DFT results

According to DFT (r2SCAN), Si: the Si(001) surface with 1 B, 2 Cl and 1 H added, structure 5a9f61 has an energy relative to the starting structure of -1.17 eV.